[r²SCAN] Mg2IrCu3 (0001) surface (R-3m, #166) (remark: on the Mg side of (0001), next to Ir): dissociative adsorption barrier of gas-phase CH4 (r2SCAN) = 0.36 eV, r2SCAN CH4* dissociation barrier = 0.46 eV, r²SCAN transition state energy for dissociative chemisorption of CH4 = 0.36 eV
[r²SCAN] SrO (11-216) surface (P63/mmc, #194) (remark: on (1 1 −2 16), C next to Sr, H to O and Sr): dissociative adsorption barrier of gas-phase CH4 (r2SCAN) = 0.34 eV, r2SCAN CH4* dissociation barrier = 0.54 eV, r²SCAN transition state energy for dissociative chemisorption of CH4 = 0.34 eV
[r²SCAN] Y2Th3Sn3 (10-10) surface (P63/mcm, #193) (remark: on (10−10), C next to Y, H to Th and Y): dissociative adsorption barrier of gas-phase CH4 (r2SCAN) = 0.77 eV, r2SCAN CH4* dissociation barrier = 0.87 eV, r²SCAN transition state energy for dissociative chemisorption of CH4 = 0.77 eV, DFT-r2SCAN energy of side-by-side CH4 dissociation products = -0.16 eV
[r²SCAN] YAP (YAlO3), (121) surface (remark: on (121), C next to Al and Y, H to Al and O): dissociative adsorption barrier of gas-phase CH4 (r2SCAN) = 0.93 eV, r2SCAN CH4* dissociation barrier = 1.09 eV, r²SCAN transition state energy for dissociative chemisorption of CH4 = 0.93 eV
[r²SCAN] Y3Zr2Sn2Sb (Cmcm), (100) surface (remark: on the Y side of (100), next to Y and Zr): dissociative adsorption barrier of gas-phase CH4 (r2SCAN) = 0.23 eV, r2SCAN CH4* dissociation barrier = 0.46 eV, r²SCAN transition state energy for dissociative chemisorption of CH4 = 0.23 eV, DFT-r2SCAN energy of side-by-side CH4 dissociation products = -0.90 eV
[r²SCAN] SrTiN2 (P4/nmm), (001) surface (remark: on (001), C next to Sr, H to N and Sr): dissociative adsorption barrier of gas-phase CH4 (r2SCAN) = 0.64 eV, r2SCAN CH4* dissociation barrier = 0.77 eV, r²SCAN transition state energy for dissociative chemisorption of CH4 = 0.64 eV
[r²SCAN] TiTa6Fe6 (0001) surface (R-3m, #166) (remark: on the Ta side of (0001), next to Ta and Ti): dissociative adsorption barrier of gas-phase CH4 (r2SCAN) = 0.26 eV, r2SCAN CH4* dissociation barrier = 0.43 eV, r²SCAN transition state energy for dissociative chemisorption of CH4 = 0.26 eV, DFT-r2SCAN energy of side-by-side CH4 dissociation products = -1.10 eV
[r²SCAN] LaTh2Ni (011) surface (Pnma, #62) (remark: on (011), next to La and Th): dissociative adsorption barrier of gas-phase CH4 (r2SCAN) = 0.66 eV, r2SCAN CH4* dissociation barrier = 0.84 eV, r²SCAN transition state energy for dissociative chemisorption of CH4 = 0.66 eV, DFT-r2SCAN energy of side-by-side CH4 dissociation products = -0.72 eV
[r²SCAN] RhBi4 (111) surface (Fddd, #70) (remark: on the RhBi side of (111), next to Rh): dissociative adsorption barrier of gas-phase CH4 (r2SCAN) = 0.68 eV, r2SCAN CH4* dissociation barrier = 0.87 eV, r²SCAN transition state energy for dissociative chemisorption of CH4 = 0.68 eV, DFT-r2SCAN energy of side-by-side CH4 dissociation products = 0.43 eV
[r²SCAN] NbGaSb (001) surface (P4/nmm, #129) (remark: on (001), C next to Sb, H to Nb and Sb): dissociative adsorption barrier of gas-phase CH4 (r2SCAN) = 2.64 eV, r²SCAN transition state energy for dissociative chemisorption of CH4 = 2.64 eV
[r²SCAN] Sr4TiO6 (01-12) surface (R-3c, #167) (remark: on (01−12), C next to Sr, H to O and Sr): dissociative adsorption barrier of gas-phase CH4 (r2SCAN) = 0.18 eV, r2SCAN CH4* dissociation barrier = 0.41 eV, r²SCAN transition state energy for dissociative chemisorption of CH4 = 0.18 eV